a C dangling bond (backed by three Si, a C adatom over a second-layer C) near the interface of nitrided SiO2 on the polar faces of 4H-SiC, 0.5 Å into the amorphous SiO2 from interface 1, the Si face, (0001), of 4H-SiC against nitrided SiO2, total charge +1, reaction: C-H + H in a bond of the channel → bare C + H2
functional: HSE06
remark: one path at one site in one model; the bonds that change differ from those named; an end point may not be fully relaxed; this method missed its lab check
energy of the initial state relative to the neutral dangling bond alone, H2 in the gas and a hole at the valence edge of 4H-SiC: -2.43 eV